First-principles data

With HSE06 (partly with r²SCAN force constants) + T-matrix and Boltzmann transport, we obtain for the point defect Sn_Si in β-silicon nitride (defect charge q = 0, orientation-averaged) (remark: the same calculation in r2SCAN missed its lab check; may not be converged in the phonon mesh; rough, as it's largely extrapolated to long waves; this method makes the pure crystal's conductivity far too high) a k_L (300 K, defect conc. 1e21 cm⁻³) of 23.7 W/m·K.